{"compound": "monoclinic CuSO₃", "space_group": "#12", "system": "neutral interstitial copper (Cuᵢ), 30-atom host supercell", "method": "r2SCAN+D3(BJ)", "remark": "doubtful: the moment doesn't fit the electron count, so bands are partly filled on this k-mesh", "M_tot per cell [μB]": 0.816, "largest local magnetic moment (spin contribution) [μB]": 0.543}
{"compound": "Rb2TaSCl5", "space_group": "I4mm", "system": "neutral Ta vacancy, 36-atom cell", "method": "r2SCAN+rVV10", "M_tot per cell [μB]": 1, "largest local magnetic moment (spin contribution) [μB]": 0.414}
{"compound": "orthorhombic ordered AlP₀.₂₅As₀.₇₅", "space_group": "#31", "system": "substitutional titanium on the aluminum site (TiAl) (site 3 of 4), 1 out of 16", "method": "HSE06", "M_tot per cell [μB]": 1, "largest local magnetic moment (spin contribution) [μB]": 0.869}
{"compound": "zinc-blende ZnS", "space_group": "F-43m", "system": "Nb substituting for Zn, 1 in 16", "method": "r2SCAN", "M_tot per cell [μB]": 1.072, "largest local magnetic moment (spin contribution) [μB]": 0.784}
{"compound": "CaAl2O4", "space_group": "P21/m", "system": "P substituting for O (site 2 of 4), 3.12% P", "method": "r2SCAN", "M_tot per cell [μB]": 1, "largest local magnetic moment (spin contribution) [μB]": 0.393}
{"compound": "rock-salt SrO", "space_group": "#225", "system": "substitutional titanium on the strontium site (TiSr), 1 out of 16", "method": "PBEsol+SOC", "remark": "doubtful: the moment doesn't fit the electron count, so bands are partly filled on this k-mesh", "M_tot per cell [μB]": 1.779, "largest local magnetic moment (spin contribution) [μB]": 1.074, "maximum magnitude of the site-projected orbital moment [μB]": 0.064}
{"compound": "monoclinic Ga₅Al₃P₂As₆", "space_group": "#6", "system": "neutral aluminum vacancy (VAl) (site 1 of 3), 32-atom host supercell", "method": "r2SCAN", "remark": "doubtful: the moment doesn't fit the electron count, so bands are partly filled on this k-mesh", "M_tot per cell [μB]": 0.672, "largest local magnetic moment (spin contribution) [μB]": 0.326}
{"compound": "rhombohedral double perovskite Ba₂BiTaO₆", "system": "substitutional gadolinium on the tantalum site (GdTa), 1 out of 4", "method": "r2SCAN", "remark": "doubtful", "M_tot per cell [μB]": 5}
{"compound": "cubic Ca₄Ir", "space_group": "#221", "system": "substitutional iron on the iridium site (FeIr), 1 out of 8", "method": "r2SCAN", "remark": "doubtful", "M_tot per cell [μB]": 4.638}
{"compound": "zinc-blende CdTe", "system": "substitutional rhenium on the cadmium site (ReCd), 1 out of 16", "method": "r2SCAN", "remark": "doubtful", "M_tot per cell [μB]": 0.749, "largest local magnetic moment (spin contribution) [μB]": 0.507}
{"compound": "tetragonal K₅CoPoO₂", "space_group": "#123", "system": "substitutional tellurium on the polonium site (TePo), 1 out of 4", "method": "r2SCAN+rVV10", "M_tot per cell [μB]": 8, "largest local magnetic moment (spin contribution) [μB]": 1.752}
{"compound": "hexagonal perovskite Ba₅Nb₄O₁₅", "system": "substitutional tin on the niobium site (SnNb) (6-fold site), 1 out of 4", "method": "WC", "M_tot per cell [μB]": 0.937, "largest local magnetic moment (spin contribution) [μB]": 0.172}
{"compound": "tetragonal PbSe₂", "space_group": "#140", "system": "substitutional vanadium on the lead site, with 6.25% vanadium", "method": "HSE06", "remark": "doubtful", "M_tot per cell [μB]": 3}
{"compound": "CaThI6", "space_group": "R-3", "system": "neutral Ca-on-Th antisite, 32-atom cell", "method": "PBEsol", "remark": "doubtful: the moment doesn't fit the electron count, so bands are partly filled on this k-mesh", "M_tot per cell [μB]": 1.753, "largest local magnetic moment (spin contribution) [μB]": 0.162}
{"compound": "FeTi2O5", "space_group": "P-1", "system": "neutral Ti vacancy, 32-atom cell", "method": "r2SCAN", "remark": "doubtful: two programs disagree under PBEsol", "M_tot per cell [μB]": 0.000}
{"compound": "triclinic MnBiNbO₅", "space_group": "#1", "system": "substitutional antimony on the bismuth site (SbBi), 1 out of 4", "method": "TASK", "M_tot per cell [μB]": 0.000, "largest local magnetic moment (spin contribution) [μB]": 4.629}
{"compound": "wurtzite-stannite Cu₂ZnGeS₄", "system": "substitutional iridium on the germanium site (IrGe), 1 out of 4", "method": "mBEEF", "M_tot per cell [μB]": 0.931, "largest local magnetic moment (spin contribution) [μB]": 0.407}
{"compound": "monoclinic Ag₂InGaSe₂Te₂", "space_group": "#5", "system": "substitutional antimony on the selenium site (SbSe), 1 out of 8", "method": "PBEsol", "remark": "doubtful", "M_tot per cell [μB]": 0.125, "largest local magnetic moment (spin contribution) [μB]": 0.026}
{"compound": "orthorhombic WMoS₂Se₂", "space_group": "#25", "system": "neutral antisite molybdenum on the selenium sublattice (MoSe) (next to 2 Mo and 1 W), 24-atom host supercell", "method": "r2SCAN+rVV10", "M_tot per cell [μB]": 2, "largest local magnetic moment (spin contribution) [μB]": 1.794}
{"compound": "trigonal Ba₃RuCu₂O₉", "space_group": "#164", "system": "neutral antisite ruthenium on the copper sublattice (RuCu), 30-atom host supercell", "method": "HSE06", "remark": "doubtful", "M_tot per cell [μB]": 1, "largest local magnetic moment (spin contribution) [μB]": 1.964}
{"compound": "trigonal Cs₂NaVI₆", "space_group": "#164", "system": "neutral interstitial cesium (Csᵢ), 30-atom host supercell", "method": "HSE06", "M_tot per cell [μB]": 7, "largest local magnetic moment (spin contribution) [μB]": 2.762}
{"compound": "monoclinic Ta₂TiO₆", "space_group": "#12", "system": "substitutional nitrogen on the oxygen site (NO) (site 4 of 5), with 4.17% nitrogen", "method": "HISS", "M_tot per cell [μB]": 7, "largest local magnetic moment (spin contribution) [μB]": 0.841}
{"compound": "delafossite CuAlO2", "space_group": "R-3m", "system": "Fe substituting for Cu, 25% Fe", "method": "LDA+U", "M_tot per cell [μB]": 3, "largest local magnetic moment (spin contribution) [μB]": 3.115}
{"compound": "monoclinic RbBeCl₃", "space_group": "#12", "system": "neutral chlorine vacancy (VCl) (4-fold site), 30-atom host supercell", "method": "r2SCAN+D3(BJ)", "M_tot per cell [μB]": 1, "largest local magnetic moment (spin contribution) [μB]": 0.184}